First-principles data

rev-vdW-DF2//r2SCAN+rVV10 predicts that the reaction MoF6 → MoF5* + F* at a full inhibitor layer of butylphosphonic acid (bound by BuPO3H2 + OH* → PC4H10O3* + H2O; 3.4 per nm²), less one molecule per cell, on a-SiO2 with a surface OH coverage of 4.1 per nm² (supercell area of 1.45 nm²) (remark: not checked against measurements; one patch of a glass that a learned potential made; the slab has a lower form) has a reaction energy with the products still adsorbed, referenced to the separated reactants of 0.11 eV.
r2SCAN on HSE06 geometries predicts that the point defect Va_Ge in tetragonal GeO2 (charge -3, spin 1/2, about C1 symmetry, nucleus: O with 2 Ge at 1.77 to 1.78 Å, 2.79 Å from the atom with the most spin) (remark: the sign means little, as η is near 1) has a ¹⁷O nuclear quadrupole coupling e²Qq/h of -6.54 MHz.
r2SCAN+rVV10 predicts that one Ta atom on free-standing single-layer 1T-PtSe2 with one Pt atom removed (TS for passing through the sheet) has an energy cost of deforming the sheet of 3.35 eV.
r2SCAN-D4/SMD//B3LYP-D4 gives Zr–O bond cleavage in Zr(OH)3-OZr(OH)3 (a cluster model of ZrO2) by HCl in aqueous solution (route starting with metal binding of the new group, in 1 M pre-associated etchant with 3 extra explicit solvent waters) (remark: this method missed its lab check; the metal has fewer neighbors than in many solids, so may react far more easily than its film; the metal may hold too few waters; ωB97M-V's barriers on metals are below measured ones; forms with a further bridge, which can be much lower, were left out) an activation free energy at 25 °C (largest rise from the reactants or any earlier minimum) of 44.1 kJ/mol and a decadic logarithm of the Eyring–Polanyi rate per bond in s⁻¹ at 25 °C with the pre-formed etchant complex at 1 mol dm⁻³ of 5.1.
r2SCAN ΔSCF gives a Ga atom (with a share of the trapped electrons; neighbours O at 1.85, 1.96 and 1.98 Å; nearest metal Zn at 2.46 Å; 2.91 Å from the defect) at an O vacancy holding one H (charge -1; as H on metal; the missing O was bonded to 2 In and 1 Ga; nearest metals In at 1.9 Å, In at 2.1 Å, Ga at 2.9 Å, In at 3.1 Å and Ga at 3.2 Å) in amorphous multicomponent oxide with In, Ga and Zn cations in a mole ratio of 4:2:3 (remark: not checked against measurements; a learned potential made the glass; it may ionize in a larger cell; metals trap two of the electrons, and in HSE06 such forms are almost never as stable as charge +1; includes a lasting rearrangement of the glass; without the cell's charged background, about 0.2 eV higher per unit of positive charge) an E_B(Ga 2p) − ⟨E_B(Ga 2p, defect-free film)⟩ of -0.55 eV.
RPBE on rescaled r2SCAN geometries gives diffusion of interstitial S in Al2 Cu1 (#140) (remark: not checked against measurements) a migration energy for three-dimensional diffusion excluding zero-point energy of 1.68 eV and an energy barrier to diffusion in 3D with zero-point vibrational energy from r2SCAN of 1.66 eV.
a mean-field microkinetic model on rev-vdW-DF2 (worse than guessing on published processes) gives thermal ALD of PtSi on Si-terminated PtSi(011) (b < a < c setting) using PtCl2(CO)2 followed by SiH3CH3 (doses: 10 Pa for 2 s then 100 Pa for 10 s, with 5 s purges) (remark: this model missed its lab check; growth from the precursor alone may be false; the model has no sink for the precursor's carbon, so any that stays limits growth; some by-products' volatility is assumed; saturation is unsure, as dense layers rebuild the surface; rests on which adsorbates are assumed to crowd each other; the film may be impure; a dose's limit may be the assumed depth at some temperatures) a T_low of the atomic layer deposition window, scanned from 50 to 400 °C of 350 °C.
B2GP-PLYP-D3(BJ)//ωB97X-D3(BJ) predicts that the gas-phase ion-pair formation e⁻ + ZnCl2(NHMe2) → ZnCl2⁻ + HNMe2⁺ + e⁻ (remark: not checked against measurements) has a thermodynamic threshold (T = 0 K) of 8.19 eV.
transition-state theory on ωB97M-V//PBE0-D3(BJ) gives the gas-phase reaction BMe2(NiPr2) → BMe2(NHiPr) + propene (remark: not checked against measurements) a common logarithm of the unimolecular rate coefficient in the high-pressure limit (s⁻¹), 200 °C of -23.3, a common logarithm of the unimolecular rate coefficient in the high-pressure limit (s⁻¹), 300 °C of -16.7 and a common logarithm of the unimolecular rate coefficient in the high-pressure limit (s⁻¹), 400 °C of -12.1.
transition-state theory on optB88-vdW//r2SCAN+rVV10 (no better than guessing on published processes) gives the initial uptake of tetraisopropoxohafnium after the inhibitor acetic acid (100 Pa; a layer with a one-molecule gap in each cell wherever it stays) on clean W(110) surface versus an a-SiO2 surface with 4.1 OH groups per nm² (10 Pa precursor partial pressure) (remark: r2SCAN+rVV10 missed its lab check on sticking probabilities; first steps on ideal surfaces, not a film's selectivity; one patch of a glass that a learned potential made; the slab has a lower form; this approach missed its lab check on selectivity; uptake on SiO2 is rough; uptake on W(110) is rough) a log10 of the uptake rate ratio of W(110) to SiO2 at 150 °C of -28.8.
HSE06 on r2SCAN geometries predicts that an O atom (bonded to 2 In, 1 Ga and 1 Zn at 1.89 to 2.43 Å) in a-InGaZnO4 (cooling rate 3 K/ps) (defect-free, melt-quenched sample 5) (remark: such values missed their lab check; a learned potential made the glass) has a ¹⁷O quadrupolar coupling constant C_Q of 3.23 MHz.
rev-vdW-DF2 predicts that the reaction H2* → 2 H* on Ru(10-15) (remark: not checked against measurements) has an energy change of the surface reaction, each species adsorbed on its own of -0.68 eV.